Calculated properties

| crystal | symmetry | functional | result |
|---|---|---|---|
| RbYPuCl6 | P-31c, #163 | hybrid DFT (HSE06) | computed lowest direct bandgap 1.78 eV |
| Sr2Mn3Bi2O2 | I4/mmm | DFT (r2SCAN) | G-modulus 36.4 GPa; modulus of elasticity 89.8 GPa; transverse contraction ratio 0.23; ρ 7.00 g/cm³; bulk modulus B 54.2 GPa; universal anisotropy factor A_U 0.27 |
| C18H13N5 | P-1, #2 | r2SCAN+rVV10 | E_f 0.1 eV/atom |
| CaAu4Zn2 | I4/mmm, #139 | DFT (r2SCAN) | average QTAIM atomic volume of Ca 12.8 Å^3; average QTAIM atomic volume of Au 22.4 Å^3; average QTAIM atomic volume of Zn 12.7 Å^3 |
| Mo2Mn6P3 | Pmmn, #59 | DFT (r2SCAN) | atomic volume 13 Å^3/atom |
| Cs2FeCl4 | I4/mmm, #139 | r2SCAN+U+rVV10 | G-modulus 7.6 GPa; modulus of elasticity 20.5 GPa; transverse contraction ratio 0.35; ρ 3.59 g/cm³; bulk modulus B 23.2 GPa; universal anisotropy factor A_U 5.9 |
| Fe2CoPt4Cu | P4mm, #99 | DFT (r2SCAN) | computed band-gap energy (incl. SOC) 0.00 eV |
| NiRhBO5 | P-1, #2 | r2SCAN+U | second-order elastic constant C45 5.2 GPa; second-order elastic constant C46 18.2 GPa; second-order elastic constant C56 8.7 GPa |
| Y3InO | C2/c, #15 | DFT (r2SCAN) | Y 4d electron count per atom (filled states) 1.8; band center ε_4d − E_F of occupied Y states -2.10 eV; In 5s electron count per atom (filled states) 1.2; band center ε_5s − E_F of occupied In states -5.79 eV; In 5p electron count per atom (filled states) 2.5; band center ε_5p − E_F of occupied In states -1.75 eV |
| V10Ga6C | P-31m, #162 | DFT (r2SCAN) | volume magnetization μ_0M 0.023 T; spin polarization at E_F -10 % |
| LiUCl4 | I41/a, #88 | r2SCAN+U | electron effective mass m_n* (density of states) 7.9 m0; conduction-band effective DOS at 300 K 5.6e+20 per cm³; energy distance to the next-lowest conduction band with the same spin orientation 0.00 eV; spin splitting between the conduction band edges 0.83 eV; hole effective mass m_p* 28 m0; density of states effective mass of holes 16 m0 |
| C10H8ClN3O2 | P-1 | r2SCAN+rVV10 | C 2p electron count per atom (filled states) 2.6; DOS-weighted average of E − E_VBM over occupied C 2p states -5.14 eV; H 1s electron count per atom (filled states) 0.6; DOS-weighted average of E − E_VBM over occupied H 1s states -5.62 eV; O 2p electron count per atom (filled states) 4.4; DOS-weighted average of E − E_VBM over occupied O 2p states -4.40 eV |